[r2SCAN] ZrAuAl2 (P4/mmm): density of states within about 0.2 eV of the Fermi level = 0.376 states/eV per atom, mean Fermi velocity = 6.481 10⁵ m/s
[HISS] Ti3MoSi2 (P4/mmm): density of states within about 0.2 eV of the Fermi level = 0.314 states/eV per atom
[r2SCAN] MnCrB2 (Amm2): density of states within about 0.2 eV of the Fermi level = 0.501 states/eV per atom, mean Fermi velocity = 2.492 10⁵ m/s, spin polarisation near the Fermi level = 37.77 %, largest spin moment on one atom = 2.549 μB
[r2SCAN] CsCu4P3 (R-3m): density of states within about 0.2 eV of the Fermi level = 0.450 states/eV per atom
[optB88-vdW] VB (Pnma): density of states within about 0.2 eV of the Fermi level = 0.273 states/eV per atom
[HSE06] Sn6SiC (P3m1), +1.5% biaxial strain in the (0001) plane: density of states within about 0.2 eV of the Fermi level = 0.180 states/eV per atom, energy relative to the unstrained cell = 4.214 meV/atom, mean in-plane stress, positive in tension = 1.562 GPa
[r2SCAN] CrTiWN3 (P3m1): density of states within about 0.2 eV of the Fermi level = 0.402 states/eV per atom
[BLYP] Ta2ZrCN2 (P3m1): density of states within about 0.2 eV of the Fermi level = 0.407 states/eV per atom
[PBEsol+SOC] ordered Sn0.25Si0.25Ge0.5 (Pm), +2% uniaxial strain along [010], other dimensions held: density of states within about 0.2 eV of the Fermi level = 0.047 states/eV per atom
[HISS] Y3Fe2Hg (P4/mmm) (remark: not the ground state): density of states within about 0.2 eV of the Fermi level = 0.418 states/eV per atom, spin polarisation near the Fermi level = 14.08 %, largest spin moment on one atom = 3.521 μB
[vdW-DF-cx] CaAuGe (P63/mmc), on the lattice of CaPtGe: density of states within about 0.2 eV of the Fermi level = 0.737 states/eV per atom
[HSE06] YTiAg4 (Cmmm): density of states within about 0.2 eV of the Fermi level = 0.310 states/eV per atom, spin polarisation near the Fermi level = -5.42 %, largest spin moment on one atom = 1.108 μB